* Ni2Co3Fe2 (11-20) in R3m, No. 160, 4.9 Å film: r2SCAN surface energy σ 2.4 J m⁻²
* In3Sc2Ca (110) in P4/mmm, No. 123, 10.1 Å film: PET-OMAD-S (machine-learned potential) surface energy σ 0.9 J m⁻²